DFT results

compound, system, theory, remark, result
"hydroxylated monoclinic ZrO2(-111), with 4.5 bridging OH per nm²", "reaction O-H* + Ru(tmm)(CO)3 → O-Ru(CO)3(tmm·H)* (Ru(tmm)(CO)3 = tricarbonyl(trimethylenemethane)ruthenium), 1.33 nm² cell, gas at 10 Pa", transition-state theory on ωB97M-V//r²SCAN+rVV10, r2SCAN+rVV10 missed its lab check on sticking probabilities; a lower path may exist; with estimated vibrations, "Arrhenius activation energy Ea with the adsorbed state as initial state, T = 250 °C 1.22 eV; log k (base 10, k in s⁻¹) for the surface reaction from the adsorbed state at 250 °C 1.3; log10(k_−1/s⁻¹) for the reverse step at 250 °C 3.9; log10 of the site-normalised forward rate (s⁻¹) at 250 °C, reverse step neglected -5.1"
"polar orthorhombic (Pca21) Hf0.5Zr0.5O2 with Y on 3.12% of the cation sites, Sc on 3.12% of the cation sites and compensating vacancies on 1.56% of the O sites", "stress-free, one quasi-random Hf15Zr15YScO63 cell, uniform polarization reversal with oxygen crossing the cation planes, through Pbcm", r2SCAN, not checked against measurements, "polarization reversal barrier 160.0 meV per formula unit; ΔE between final and initial polarization states, E_final − E_initial, with dopants kept on their original sites 3.6 meV per formula unit; half the switched polarization along c 67.7 μC cm⁻²"